Computed values

Q: What does r2SCAN+rVV10 give for Cu₃VTe₂Se₂ (Cmm2)?
A: The formation energy is -0.4 eV per atom.

Task: estimate the r2SCAN result for Co₃Ni₂Te (P6₃/m).
Answer: formation energy 0.0 eV per atom

Q: What does r2SCAN give for MoPd2 (P2/m)?
A: The formation energy is 0.0 eV per atom.

Q: What does rev-vdW-DF2 give for TlI-type AgCl?
A: The formation energy is -0.5 eV per atom.
In experiments on AgCl (Fm-3m), the formation enthalpy is -127.1 kJ/mol (298 K).

Q: What does r2SCAN+rVV10 give for KLaCo3Ge3 (P4/nmm) (no spin)?
A: The formation energy is -0.3 eV per atom.

Q: What does r2SCAN give for Sc2PtSi6 (Cmmm)?
A: The formation energy is -0.5 eV per atom.

Task: estimate the r2SCAN+rVV10 result for LiAgSiS₃ (Cc).
Answer: formation energy -0.8 eV per atom

Task: estimate the r2SCAN result for Ca₂MgAgCd₂As₄ (C2/m).
Answer: formation energy -0.7 eV per atom

Q: What does r2SCAN+rVV10 give for MgGa₂SiN₄ (Pmn2₁)?
A: The formation energy is -1.1 eV per atom.

Q: What does r2SCAN give for Co₂BeAl (Fm3̄m)?
A: The formation energy is -0.3 eV per atom.

Task: estimate the r2SCAN result for CsBaIr₄As₄ (P4/mmm).
Answer: formation energy -0.6 eV per atom

Q: What does r2SCAN give for Ba₃AgRu₂O₉ (P6₃/mmc)?
A: The formation energy is -1.9 eV per atom.